First-principles data

We ran r2SCAN on CaZn₅ in P6/mmm and found that its ρ(300 K) is 12.2 μΩ·cm.